Calculated properties

an O vacancy with added S near the interface of amorphous SiO2 on amorphous InGaZnO4 (model 2) (0.5 Å into the amorphous InGaZnO4 from interface 1) was studied in DFT-HSE06 (remark: one site in one model; includes a wider rearrangement of the stack; this method missed its lab check), where its +2/0 CTL referenced to the VBM of amorphous InGaZnO₄ equals 1.37 eV.